Computed values

According to AMSET without the carriers' screening of phonons (r²SCAN's bands fitted to HSE06's, with spin-orbit coupling), BaZnS$_{2}$ (Pnma) has a μ$_{h}$ (AMSET, 600 K) of 4 cm² V⁻¹ s⁻¹, a maximum p-type power factor at 600 K from AMSET of 3.2 μW/(cm K²), a p-type Seebeck coefficient S (10¹⁹ cm⁻³, 600 K, AMSET) of 406 μV K⁻¹, a figure of merit zT at 600 K and optimal hole doping, using an assumed value of κ$_{l}$ of 0.17, an AMSET hole mobility along the second-best axis at 600 K of 1 cm² V⁻¹ s⁻¹ and an inverse hole lifetime due to polar phonons in the impurity-free crystal at 600 K of 568.0 per ps.
According to AMSET without the carriers' screening of phonons (r²SCAN's bands fitted to HSE06's, with spin-orbit coupling), Li$_{2}$HgSiTe$_{4}$ (I-42m) has a μ$_{h}$ (AMSET, 600 K) of 10 cm² V⁻¹ s⁻¹, a maximum p-type power factor at 600 K from AMSET of 7.1 μW/(cm K²), a p-type Seebeck coefficient S (10¹⁹ cm⁻³, 600 K, AMSET) of 398 μV K⁻¹, a figure of merit zT at 600 K and optimal hole doping, using an assumed value of κ$_{l}$ of 0.33, an AMSET hole mobility along the second-best axis at 600 K of 10 cm² V⁻¹ s⁻¹ and an inverse hole lifetime due to polar phonons in the impurity-free crystal at 600 K of 203.6 per ps.
At the AMSET without the carriers' screening of phonons (r²SCAN's bands fitted to HSE06's, with spin-orbit coupling) level, chalcopyrite CuAlTe$_{2}$ shows a μ$_{h}$ (AMSET, 600 K) of 74 cm² V⁻¹ s⁻¹, a maximum p-type power factor at 600 K from AMSET of 24.6 μW/(cm K²), a p-type Seebeck coefficient S (10¹⁹ cm⁻³, 600 K, AMSET) of 372 μV K⁻¹, a figure of merit zT at 600 K and optimal hole doping, using an assumed value of κ$_{l}$ of 0.84, an AMSET hole mobility along the second-best axis at 600 K of 72 cm² V⁻¹ s⁻¹ and an inverse hole lifetime due to polar phonons in the impurity-free crystal at 600 K of 41.0 per ps.
According to AMSET without the carriers' screening of phonons (r²SCAN's bands fitted to HSE06's, with spin-orbit coupling), ordered Hg$_{0.2}$Zn$_{0.8}$S (R3m) has a μ$_{h}$ (AMSET, 600 K) of 4 cm² V⁻¹ s⁻¹, a maximum p-type power factor at 600 K from AMSET of 5.0 μW/(cm K²), a p-type Seebeck coefficient S (10¹⁹ cm⁻³, 600 K, AMSET) of 460 μV K⁻¹, a figure of merit zT at 600 K and optimal hole doping, using an assumed value of κ$_{l}$ of 0.25, an AMSET hole mobility along the second-best axis at 600 K of 6 cm² V⁻¹ s⁻¹ and an inverse hole lifetime due to polar phonons in the impurity-free crystal at 600 K of 319.7 per ps.
According to AMSET without the carriers' screening of phonons (r²SCAN's bands fitted to HSE06's, with spin-orbit coupling), Y$_{2}$TeS$_{2}$ (Immm) has a μ$_{h}$ (AMSET, 600 K) of 5 cm² V⁻¹ s⁻¹, a maximum p-type power factor at 600 K from AMSET of 4.9 μW/(cm K²), a p-type Seebeck coefficient S (10¹⁹ cm⁻³, 600 K, AMSET) of 433 μV K⁻¹, a figure of merit zT at 600 K and optimal hole doping, using an assumed value of κ$_{l}$ of 0.26, an AMSET hole mobility along the second-best axis at 600 K of 3 cm² V⁻¹ s⁻¹ and an inverse hole lifetime due to polar phonons in the impurity-free crystal at 600 K of 329.6 per ps.
At the AMSET without the carriers' screening of phonons (r²SCAN's bands fitted to HSE06's, with spin-orbit coupling) level, Sr$_{3}$Ga$_{2}$As$_{4}$ (C2/c) shows a μ$_{h}$ (AMSET, 600 K) of 32 cm² V⁻¹ s⁻¹, a maximum p-type power factor at 600 K from AMSET of 4.0 μW/(cm K²), a p-type Seebeck coefficient S (10¹⁹ cm⁻³, 600 K, AMSET) of 259 μV K⁻¹, a figure of merit zT at 600 K and optimal hole doping, using an assumed value of κ$_{l}$ of 0.20, an AMSET hole mobility along the second-best axis at 600 K of 18 cm² V⁻¹ s⁻¹ and an inverse hole lifetime due to polar phonons in the impurity-free crystal at 600 K of 141.4 per ps.
At the AMSET without the carriers' screening of phonons (r²SCAN's bands fitted to HSE06's, with spin-orbit coupling) level, MgHgTe2 (I-42d) (temperature: 600, bands: hse06, carriers: holes, doping: 19) shows a μ$_{h}$ (AMSET, 600 K) of 11 cm² V⁻¹ s⁻¹, an AMSET hole mobility along the second-best axis at 600 K of 11 cm² V⁻¹ s⁻¹, a POP share of the total hole scattering rate at 600 K (pure crystal) of 97 %, an inverse hole lifetime due to polar phonons in the impurity-free crystal at 600 K of 222.1 per ps, an AMSET carrier mobility at a p-type doping level of 10¹⁹ cm⁻³ and T = 600 K of 11 cm² V⁻¹ s⁻¹ and a hole conductivity σ$_{p}$ from AMSET (10¹⁹ holes/cm³, 600 K) of 17 S/cm.
At the AMSET without the carriers' screening of phonons (r²SCAN's bands fitted to HSE06's, with spin-orbit coupling) level, antiperovskite Sr$_{3}$SbN shows a μ$_{h}$ (AMSET, 600 K) of 24 cm² V⁻¹ s⁻¹, a maximum p-type power factor at 600 K from AMSET of 4.5 μW/(cm K²), a p-type Seebeck coefficient S (10¹⁹ cm⁻³, 600 K, AMSET) of 281 μV K⁻¹, a figure of merit zT at 600 K and optimal hole doping, using an assumed value of κ$_{l}$ of 0.21, an AMSET hole mobility along the second-best axis at 600 K of 24 cm² V⁻¹ s⁻¹ and an inverse hole lifetime due to polar phonons in the impurity-free crystal at 600 K of 185.3 per ps.
At the AMSET without the carriers' screening of phonons (r²SCAN's bands fitted to HSE06's, with spin-orbit coupling) level, Li2PbGeS4 (I-42m) (temperature: 600, bands: hse06, carriers: holes, doping: 19) shows a μ$_{h}$ (AMSET, 600 K) of 5 cm² V⁻¹ s⁻¹, an AMSET hole mobility along the second-best axis at 600 K of 6 cm² V⁻¹ s⁻¹, a POP share of the total hole scattering rate at 600 K (pure crystal) of 99 %, an inverse hole lifetime due to polar phonons in the impurity-free crystal at 600 K of 544.5 per ps, an AMSET carrier mobility at a p-type doping level of 10¹⁹ cm⁻³ and T = 600 K of 5 cm² V⁻¹ s⁻¹ and a hole conductivity σ$_{p}$ from AMSET (10¹⁹ holes/cm³, 600 K) of 8 S/cm.
At the AMSET without the carriers' screening of phonons (r²SCAN's bands fitted to HSE06's, with spin-orbit coupling) level, pyrite-type CdS$_{2}$ shows a μ$_{h}$ (AMSET, 600 K) of 14 cm² V⁻¹ s⁻¹, a maximum p-type power factor at 600 K from AMSET of 15.2 μW/(cm K²), a p-type Seebeck coefficient S (10¹⁹ cm⁻³, 600 K, AMSET) of 438 μV K⁻¹, a figure of merit zT at 600 K and optimal hole doping, using an assumed value of κ$_{l}$ of 0.60, an AMSET hole mobility along the second-best axis at 600 K of 14 cm² V⁻¹ s⁻¹ and an inverse hole lifetime due to polar phonons in the impurity-free crystal at 600 K of 220.7 per ps.
At the AMSET without the carriers' screening of phonons (r²SCAN's bands fitted to HSE06's, with spin-orbit coupling) level, InS (P6$_{3}$/mmc) shows a μ$_{h}$ (AMSET, 600 K) of 25 cm² V⁻¹ s⁻¹, a maximum p-type power factor at 600 K from AMSET of 6.9 μW/(cm K²), a p-type Seebeck coefficient S (10¹⁹ cm⁻³, 600 K, AMSET) of 352 μV K⁻¹, a figure of merit zT at 600 K and optimal hole doping, using an assumed value of κ$_{l}$ of 0.34, an AMSET hole mobility along the second-best axis at 600 K of 7 cm² V⁻¹ s⁻¹ and an inverse hole lifetime due to polar phonons in the impurity-free crystal at 600 K of 139.0 per ps.
At the AMSET, without screening, in r²SCAN with spin-orbit coupling level, Y$_{2}$TeSe$_{2}$ (Immm) (temperature: 600, carriers: holes, doping: 19) shows a μ$_{h}$ (AMSET, 600 K) of 10 cm² V⁻¹ s⁻¹, a p-type Seebeck coefficient S (10¹⁹ cm⁻³, 600 K, AMSET) of 392 μV K⁻¹ and a maximum p-type power factor at 600 K from AMSET of 6.6 μW/(cm K²).